First-principles data

* Rb2LuAgI6 (No. 225), fixed K2LuAgI6 cell: GGA-PBEsol mean distance to the nearest neighbour 3.169 Å, mean distance from the Rb site to its 12 nearest neighbours 4.144 Å
* NaBiS2 (No. 166), ε_biax = -1.5% in the (0001) plane, all other strains zero: GGA-PBE mean distance to the nearest neighbour 2.854 Å, shortest distance from Na to its first shell of neighbours 2.912 Å, longest distance from Na to its first shell of neighbours 2.912 Å
* Nb2O5 (No. 25), ε_biax = +1.6% in the (010) plane, all other strains zero: GGA-PBEsol mean distance to the nearest neighbour 1.928 Å, shortest distance from O to its first shell of neighbours 1.882 Å, longest distance from O to its first shell of neighbours 2.122 Å
* KSrHfBiO6 (F-43m), on the lattice of KSrTiBiO6: GGA-PBE mean distance to the nearest neighbour 2.201 Å, mean distance from the Hf site to its 6 nearest neighbours 2.025 Å